formula & symmetry & system & functional & remark & result \\
\hline
SiO2(101) (α-cristobalite) with 4.9 F nm⁻² & - & etch step (*O)2SiF2 + Cl(g) → (*O)SiClF2 + *O• (Cl• breaking the Si-O back bond, from the Si side; once the site has reacted with 1 HF), cell area 1.63 nm² & HSE06-D3(BJ)//r²SCAN+rVV10 & not checked against measurements; without the halogen atom's spin-orbit coupling & reactant adsorption energy before reaction (negative means binding) -0.17 eV; reaction energy relative to the separated reactants 0.94 eV \\
beta-Si3N4 & - & P–Ti defect pair (P_Si–Ti_Si), charge -2, spin 1/2, about C1 symmetry, nucleus: Si with 4 N at 1.69 to 1.76 Å, 3.02 Å from the atom with the most spin & HSE & the isotropic part lacks core polarization & eigenvalue of A(²⁹Si) closest to zero -14.6 MHz; intermediate-magnitude principal value of the ²⁹Si hyperfine tensor -15.6 MHz; ²⁹Si A-tensor eigenvalue of greatest magnitude -17.2 MHz \\
second TS of Si-N bond breaking in the Si₃N₄ model cluster SiF3-NHSiH3 by F⁻ in aqueous solution & - & 2 further explicit waters, etchant at 1 mol/L, associative path; at this point: Si-O forms & ωB97M-V/SMD//B3LYP-D4 & - & WBI(Si–N_leaving) 0.70; net atomic charge of the silicon centre from intrinsic atomic orbitals 1.96 e; IAO atomic charge on the departing N atom -1.20 e; Wiberg bond index (WBI) for the incipient Si–O bond 0.17 \\
surface-hydroxylated (0001) α-Al2O3 (areal density of bridging OH = 15.3 nm⁻²) & - & C atom (bonded to 3 H and C; one of 4 alike) of intact adsorbed Ti(OEt)4, coverage = 0.73/nm2 & HSE06 ΔSCF on r²SCAN+rVV10 geometries & not checked against measurements & core-level C 1s binding-energy shift (relative to C bonded to 3 H and C in gaseous Ti(OEt)4) -0.78 eV \\
aqueous Al(OH)2(H2O)-PH2 + HF reaction (Al–P cleavage, AlP cluster model) & - & 3 additional explicit water molecules, 1 M etchant, pathway in which the metal first binds the incoming group & DLPNO-CCSD(T)/CBS//B3LYP-D4 plus ωB97M-V/SMD solvation & this method missed its lab check; the change with temperature is unreliable; the metal has fewer neighbors than in many solids, so may react far more easily than its film; the metal may hold too few waters; ωB97M-V's barriers on metals are below measured ones & log10(k_Eyring/s⁻¹) per bond at 80 °C with 1 mol/L etchant 5.6 \\
ordered Hf0.5Zr0.5O2 & Pc & N–Y defect pair (N_O–Y_Hf), polar orthorhombic phase, Hf and Zr in alternate (001) planes, charge +3, spin 1/2, on the O site with 2 Hf and 1 Zr at a mean 2.11 Å, about C1 symmetry, nucleus: N with 2 O at 1.33 to 1.35 Å, 2 Zr at 2.26 to 2.74 Å and 1 Y at 2.34 Å, part of the defect and with the most spin & PBEsol on HSE06 geometries & - & ¹⁴N isotropic hyperfine coupling constant 16.5 MHz; dipolar hyperfine coupling T of ¹⁴N (A∥ = A_iso + 2T) 29.0 MHz; ¹⁴N nuclear quadrupole coupling constant 4.77 MHz; ∫(ρ↑ − ρ↓) dV over the atom's Voronoi cell 0.476 electrons \\
bare amorphous HfO2 plus 0.8 HF/nm² & - & recoil ejection of HfF from the surface, whole HfF group kicked along the outward surface normal, 5 Hf–O bonds to the surface, group's Hf atom 2.00 Å below the topmost atom, 1.19 nm² cell, 0 K & r²SCAN molecular dynamics & not checked against measurements; a learned potential made the glass & residual outward E_trans of escaped HfFO2 (est., E_recoil = 27.29 eV) 2.97 eV \\
InGaZnO4 in the amorphous phase & - & Zn atom (bonded to 4 O; 3.81 Å from the defect) at an O vacancy holding one H (charge -1; as H on metal; the missing O was bonded to 2 Ga and 1 Zn; nearest metals Ga at 1.4 Å, Zn at 1.9 Å, Ga at 2.3 Å, Ga at 3.0 Å and Zn at 3.4 Å) & r²SCAN & not checked against measurements; a learned potential made the glass; it may ionize in a larger cell; metals trap two of the electrons, and in HSE06 such forms are almost never as stable as charge +1; without the cell's charged background, about 0.2 eV higher per unit of positive charge; with the core hole its sign may differ & Zn 1s binding energy shift without final-state effects, relative to the Zn average in the defect-free film -0.07 eV; initial-state ΔBE(Zn 1s) vs. the same atom without the defect -0.24 eV \\
wurtzite GaN & P63mc & Be on Ga's site next to Be on Ga's site, charge -1, Cs symmetry, local vibrational mode: the 8th highest of 9, in a phonon gap & r²SCAN & its lab check passed, but had no case like this & mode frequency (harmonic) 451 cm-1; harmonic frequency ω with nitrogen-15 substituted for one nitrogen-14 atom at a distance of 1.72 Å from the defect's beryllium 446 cm-1 \\
non-crystalline Ga-Zn oxide of metal composition Ga:Zn = 5:1 & - & Ga atom (bonded to 4 O; to 5 O without the defect; 2.43 Å from the defect) at an O vacancy (charge 0; the missing O was bonded to 2 Ga and 1 Zn; nearest metals Ga at 1.3 Å, Zn at 1.8 Å, Ga at 2.4 Å, Ga at 2.9 Å and Zn at 3.5 Å) & r²SCAN & such values missed their lab check; a learned potential made the glass; the sign means little, as η is near 1 & quadrupole interaction constant C_Q of the ⁷¹Ga nucleus -16.4 MHz; quadrupolar asymmetry 0.93 \\
SiO2 with an underlying Si3N4 layer & - & Si atom (bonded to 2 O at 1.60 to 1.62 Å and 2 N at 1.67 to 1.80 Å; bonded to the added O; 0.8 Å into the amorphous Si3N4 from the interface) at a Si dangling bond (backed by two N and one O) with added O (charge -1; 0.1 Å into the amorphous Si3N4 from the interface) in a stack & r²SCAN ΔSCF on HSE06 geometries & atoms' shifts narrowly missed their lab check; one small model of the interface; a lower structure may be missing; the frozen core made Si's shifts 12% too large in test molecules & EB − ⟨EB⟩ for Si 2p (average taken inside the amorphous Si3N4 without the defect) 0.21 eV \\
dissociative electron capture by gaseous BH2(NiPr2) to give BH(NiPr2)⁻ and atomic hydrogen & - & - & ωB97M-V//ωB97X-D3(BJ) & not checked against measurements & reaction threshold energy from thermochemistry at 0 K 4.52 eV \\
third transition state in the aqueous cleavage of the Si-N bond of Si(OH)3-NHSi(OH)3 (a cluster model of silicon nitride) by OH⁻ with N(CH3)4⁺ & - & 3 further explicit waters, etchant at 1 mol/L, its parts already together, associative path; at this point: Si-N breaks & B3LYP-D4/C-PCM & - & silicon–nitrogen separation along the bond to the leaving group 2.425 Å; imaginary-mode frequency νi (magnitude) 161 cm-1 \\
uncovered (111) face of iridium & - & band of the bend of CH bonded to two C and Ir (mixed with the C-C stretch of CH bonded to two C and Ir; the highest in wavenumber of 5 such; 2 modes per cell) at the reacting site after the step RuCp2 → Ru(C5H5)* + C5H5*, simulation cell of 1.0 nm² & rev-vdW-DF2 & such values missed their lab check in r2SCAN+rVV10; the product may have lower forms & intensity-weighted mean harmonic frequency 1332 cm-1 \\
RuCl4* → RuCl3* + Cl* on Ru/Si-terminated CsCl-type RuSi(110) with 6.2 Cl/nm² preadsorbed & - & A = 0.97 nm² & harmonic transition-state theory on rev-vdW-DF2 & this method missed its lab check on clean surfaces' barriers; the saddle has no imaginary mode on a rigid slab; the surface itself rearranges; the layer rearranges into a higher form than its reference, and a lower one may exist; the search may have missed a lower arrangement of the layer; any barrier to entering the layer is left out; may be too fast, as any rise to the separated fragments isn't counted & log10 of the reactive sticking coefficient at 300 °C, neglecting site blocking by the layer 0.0 \\
PF3-precovered (3.7 nm⁻²), Si-terminated Mo3Si(110) with adsorbed SiHCl3 & - & A = 1.35 nm² & RPBE//rev-vdW-DF2 & the same calculation in rev-vdW-DF2 missed its lab check on clean surfaces & energy of adsorption (negative = exothermic) 0.54 eV \\
4H-SiC & P6_3mc & Ge–vacancy defect pair (Ge_Si–Vac_Si), hexagonal–hexagonal Si site pair, spin magnetic moment 3 μB at charge -1 and 2 μB at charge -2, in a higher-lying local minimum at charge -2 & HSE & the spin is unsure; the pair isn't bound at some charges & charge-state transition level (2-/-) referenced to the VBM 2.49 eV; charge-state transition level (2-/-) under the CBM 0.65 eV \\
hydroxylated wurtzite ZnO(0001) with a bridging OH density of 5.6 × 10¹⁴ cm⁻² & - & surface Zn atom (bonded to 4 O, and to O of the adsorbate; 1.1 Å below the adsorbate-free surface's top heavy atom; one of 4 alike) beside reacted HCOOH (split into OH (on Zn) and CHO (on O and Zn)), coverage = 0.92/nm2 & PBEsol ΔSCF on r²SCAN+rVV10 geometries & the slab has an unscreened polarization field; the slab's own field lowers the top's lines by roughly 0.2 eV against the substrate's; other products may be lower & XPS chemical shift of Zn 2p3/2 from the substrate component 0.07 eV \\
protolytic elimination of HCl from PtCl2(CO)2 + CH3CH2OH to form Pt(CH3CH2O)Cl(CO)2 in the gas phase & - & - & transition-state theory with Eckart tunneling on ωB97M-V//ωB97X-D3(BJ) & this method missed its lab check on rates & log₁₀ of the rate coefficient in cm³ molecule⁻¹ s⁻¹ at 100 °C in the high-pressure limit -26.8; log₁₀ of the rate coefficient in cm³ molecule⁻¹ s⁻¹ at 200 °C in the high-pressure limit -24.3; log₁₀ of the rate coefficient in cm³ molecule⁻¹ s⁻¹ at 300 °C in the high-pressure limit -22.7; log₁₀ of the rate coefficient in cm³ molecule⁻¹ s⁻¹ at 400 °C in the high-pressure limit -21.5 \\
Zr_Si defect near the orthorhombic Hf0.5Zr0.5O2(100)/amorphous SiO2 interface & - & z = 1.1 Å into a-SiO2 (z = 0 at interface 1), bonding neighbors: 4 O & HSE & one site in one model; one charge is only metastable; this method missed its lab check & frozen-geometry -1 → 0 transition level above the valence-band top of orthorhombic Hf0.5Zr0.5O2 4.32 eV; relaxation energy after the vertical transition from charge -1 to 0 1.28 eV; mass-weighted atomic displacement on charge capture or emission, ΔQ (0/-1) 4.4 amu^½ Å \\
TiN & Fm-3m & tungsten atoms randomly occupying titanium lattice sites, concentration 6% on the titanium sublattice, 2.9 per 100 sites overall & LDA on PBEsol geometries & - & density of states at the Fermi level 0.40 states/(eV atom) \\
2H-AlN & - & Ca–Hf defect pair (Ca_Al–Hf_Al), charge +1, spin 1/2, about C1 symmetry, nucleus: Hf with 4 N at 1.98 to 2.05 Å, part of the defect, 4.74 Å from the atom with the most spin & HSE & - & ∫(ρ↑ − ρ↓) dV over the atom's Voronoi cell 0.000 electrons \\
Zn on B's site beside an adatom of H in free-standing monolayer h-BN & - & - & r²SCAN+rVV10 & depends on the cell's size; not checked against measurements & E_bind for neutral defects (positive means attraction) 4.01 eV \\
substitutional nitrogen (N_O) with additional hydrogen near the a-Al2O3/a-InGaZn4O7 heterointerface & - & a-Al2O3 side of interface 1, d = 0.3 Å & r²SCAN & one site in one model; one charge is only metastable; the glass itself may hold the carrier; the same calculation in HSE06 missed its lab check & +2/+1 trap level above the valence band edge of amorphous InGaZn4O7 -0.17 eV \\